{"formula": "orthorhombic B4P2AsSb", "sg": "Pmm2", "case": "neutral B monovacancy (next to 2 As and 2 P), 32 atoms per supercell", "xc": "PBEsol", "remark": "doubtful: the moment doesn't fit the electron count, so bands are partly filled on this k-mesh", "net μ_spin per cell [Bohr magnetons]": 1.736, "largest atomic spin magnetic moment [Bohr magnetons]": 0.114}
{"formula": "rhombohedral tantalum vanadium telluride (TaV3Te8)", "sg": "R-3m", "xc": "LDA", "DOS near E_F (about ±0.4 eV) [states/eV per atom]": 0.781, "spin polarization near E_F [%]": 33.88, "largest atomic spin magnetic moment [Bohr magnetons]": 1.182}
{"formula": "orthorhombic Y8O3N3", "sg": "C222", "xc": "PBEsol", "remark": "doubtful: it relaxed to a cell whose proportions differ from the given one's by over 8%", "DOS near E_F (about ±0.4 eV) [states/eV per atom]": 0.509, "mixing energy relative to Y4N3 and Y4O3 in the I4/mmm structure [meV atom⁻¹]": -22.58}
{"formula": "cubic Mg-Nb-Co compound MgNbCo2", "sg": "Fm-3m", "case": "(110) facet, thickness t = 8.4 Å", "xc": "r2SCAN", "magnetic moment per atom [Bohr magnetons per atom]": 0.37}
{"formula": "cubic Hf-Pd-Ag-Al compound HfPdAgAl", "sg": "F-43m", "case": "Pb-for-Al substitution, site fraction 1/8", "xc": "r2SCAN", "DOS near E_F (about ±0.4 eV) [states/eV per atom]": 0.345}
{"formula": "tetragonal silver zinc phosphate", "sg": "I-4", "case": "Si-for-P substitution, site fraction 1/5", "xc": "r2SCAN", "net μ_spin per cell [Bohr magnetons]": 1, "largest atomic spin magnetic moment [Bohr magnetons]": 0.129}
{"formula": "Cu2Si", "sg": "P-62m", "case": "(10-10) surface, 4.0 Å film", "xc": "HSE06", "calculated VBM–CBM gap [eV]": 0.00}
{"formula": "monoclinic Cd4HgSeTe4", "sg": "Cm", "case": "vanadium-for-Cd substitution (site 4 of 4), site fraction 1/12", "xc": "HSE06", "remark": "doubtful", "calculated maximum bandgap in the neighbourhood of the Fermi energy [eV]": 0.495}
{"formula": "monoclinic Hf-Cr-Al compound HfCr2Al5", "sg": "C2/m", "case": "neutral Hf-on-Al antisite (next to 8 Al and 4 Hf), relative to the pure elements, supercell of 32 atoms", "xc": "r²SCAN+SOC", "remark": "doubtful: it includes the strain energy of another functional's geometry", "formation energy E_f [eV]": 1.13}
{"formula": "tetragonal Sc-Ni-Al compound Sc2NiAl8", "sg": "P4/mmm", "case": "neutral Ni-on-Al antisite (site 3 of 3), 44 atoms per supercell", "xc": "r2SCAN", "avg. 1NN radial relaxation around the defect (+ outward, − inward) [Å]": -0.080, "maximum atomic displacement in the host lattice [Å]": 0.278}
{"formula": "tetragonal lithium neptunium oxide (Li4NpO5)", "sg": "I4/m", "xc": "MACE-MPA-0 (machine-learned potential)", "volume per atom [Å³/atom]": 10.2}
{"formula": "tetragonal strontium gold tin germanide (Sr2Au3Sn4Ge)", "sg": "P-4m2", "case": "neutral Au self-interstitial, relative to the pure elements, supercell of 30 atoms", "xc": "PBEsol", "formation energy E_f [eV]": 0.88}
{"formula": "monoclinic thallium gold oxide (TlAu3O6)", "sg": "C2/m", "xc": "SevenNet-0+D3(BJ) (machine-learned potential)", "K_0 [GPa]": 66}
{"formula": "orthorhombic indium sulphide", "sg": "Pbam", "xc": "HISS", "average electron effective mass [mₑ]": 0.21}
{"formula": "ScAgSn", "sg": "P63mc", "case": "Sb substituting for Sn, 1 in 12", "xc": "r²SCAN+SOC", "DOS near E_F (about ±0.4 eV) [states/eV per atom]": 0.317}
{"formula": "rhombohedral Ru-Co compound RuCo6", "sg": "R-3m", "case": "Fe-for-Co substitution (site 3 of 3), with 4.17% iron", "xc": "PBEsol", "DOS near E_F (about ±0.4 eV) [states/eV per atom]": 1.259, "spin polarization near E_F [%]": -39.44, "net μ_spin per cell [Bohr magnetons]": 36.82, "largest atomic spin magnetic moment [Bohr magnetons]": 2.567}
{"formula": "ZrTeSe4", "sg": "C2/m", "case": "sheet, 1 layer", "xc": "rVV10", "ionization potential (IP) [eV]": 5.87}
{"formula": "tetragonal hafnium antimonide (Hf2Sb)", "sg": "I4/mmm", "xc": "PBEsol", "DOS near E_F (about ±0.4 eV) [states/eV per atom]": 0.712}
{"formula": "ZrTiSe2Te2", "case": "neutral Ti-on-Te antisite in a sheet, relative to the pure elements, supercell of 36 atoms", "xc": "r²SCAN+D3(BJ)-ATM+SOC", "remark": "doubtful: it includes the strain energy of another functional's geometry", "formation energy E_f [eV]": 2.46}
{"formula": "trigonal gold silver indium antimonide (Au2AgInSb)", "sg": "P3m1", "xc": "MACE-MPA-0 (machine-learned potential)", "remark": "doubtful: it relaxed to a cell whose proportions differ from the given one's by over 8%", "volume per atom [Å³/atom]": 23.2}
{"formula": "tetragonal Zr-Mo-Ir compound Zr4MoIr3", "sg": "I4/mmm", "xc": "r2SCAN", "DOS near E_F (about ±0.4 eV) [states/eV per atom]": 0.443}
{"formula": "orthorhombic antimony(III) sulfide", "case": "Mn-for-Sb substitution (5-fold site), site fraction 1/16", "xc": "rVV10", "energy of substitution [eV]": 0.03}
{"formula": "hexagonal Ba-Pt-Bi compound BaPtBi", "sg": "P63/mmc", "xc": "PBEsol", "E_f [eV atom⁻¹]": -0.70}
{"formula": "rhombohedral zinc cadmium oxide (Zn3CdO8)", "sg": "R-3", "xc": "PBEsol", "volume per atom [Å³/atom]": 10.3}
{"formula": "monoclinic magnesium manganese oxide (Mg2MnO3)", "sg": "C2/m", "case": "In-for-Mg substitution, site fraction 1/8", "xc": "LDA", "remark": "doubtful", "net μ_spin per cell [Bohr magnetons]": 0.005, "largest atomic spin magnetic moment [Bohr magnetons]": 4.157}
{"formula": "hexagonal lanthanum fluoride sulfide", "sg": "P-6m2", "case": "Cl-for-F substitution, site fraction 1/18", "xc": "HSE06", "remark": "doubtful: it includes the strain energy of another functional's geometry", "energy of substitution [eV]": 4.02}
{"formula": "orthorhombic hafnium chromium nitride (Hf2CrN3)", "sg": "Immm", "case": "(001) facet, thickness t = 18.4 Å", "xc": "PET-OMat-S (machine-learned potential)", "specific surface energy [J/m²]": 2.24}
{"formula": "hexagonal Ag-Zn-In compound Ag3ZnIn3", "sg": "P63/mmc", "case": "(0001) facet, thickness t = 11.1 Å", "xc": "PBEsol", "calculated VBM–CBM gap [eV]": 0.00}
{"formula": "Ba4Ag2O", "sg": "P21/m", "case": "(100) surface, 14.6 Å film", "xc": "HSE06", "calculated VBM–CBM gap [eV]": 0.00}
{"formula": "rhombohedral magnesium lead fluoride (MgPbF6)", "sg": "R-3", "case": "(11-20) facet, thickness t = 13.3 Å", "xc": "PBEsol", "ionization potential (IP) [eV]": 9.37}
{"formula": "tetragonal CdZn4S4Se", "sg": "I-4m2", "case": "(100) facet, thickness t = 5.8 Å", "xc": "HISS", "calculated smallest direct gap [eV]": 3.381}
{"formula": "V6AlSn", "sg": "Pm-3", "case": "Ge substituting for Al, 1 in 4", "xc": "r2SCAN", "remark": "doubtful: the cells may be in different spin or electronic states, so their differences needn't come from the stated change", "DOS near E_F (about ±0.4 eV) [states/eV per atom]": 1.129}